{"formula": "zinc selenide (ZnSe)", "sg": "P4_2/mnm", "xc": "DFT (PBEsol)", "CBM effective mass [m_0]": 0.11, "experiment": "ZnSe (F-43m): electron mass = 0.142 m_e"}